## monoclinic ordered Cs0.25Rb0.25K0.5CdAs (#12), under uniaxial strain of +2.4% in the [001] direction
DFT-PBEsol results
remark: without LO-TO splitting
highest optical phonon frequency at Γ: 196 1/cm

## monoclinic Cr2MoRh6Pt3 (#12)
DFT-PBEsol results
D(E) averaged from about 0.4 eV below to about 0.4 eV above EF: 0.998 states/eV per atom
spin polarisation in the vicinity of the Fermi level: 38.38 %
Hill shear modulus: 163.5 GPa
Young's modulus (Voigt–Reuss–Hill average): 410.2 GPa
highest zone-center phonon frequency of the computed cell: 251.5 1/cm
maximum atom-resolved spin moment: 2.365 μ_B

## TaCdAg (P4/nmm)
r²SCAN-L results
calculated energy band gap: 0.00 eV

## tetragonal TaVSi2SbP (#99)
SevenNet-0 (machine-learned potential) results
remark: doubtful: it relaxed to a cell whose proportions differ from the given one's by over 8%
volume per atom: 16.5 Å³ per atom

## Pd3Cu (I4/mmm)
DFT-r2SCAN results
volume per atom: 14.2 Å³ per atom

## monoclinic Ag2ZnSiO4 (#7), +3% biaxial strain parallel to (001), zero out-of-plane strain
r²SCAN+SOC results
calculated direct gap Eg,dir: 0.991 eV

## Al6P5Sb (P3m1)
optB88-vdW results
volume per atom: 22.2 Å³ per atom

## Mn3FeRh2 (P4/mmm)
DFT-r2SCAN results
total magnetic moment per atom: 2.52 μB per atom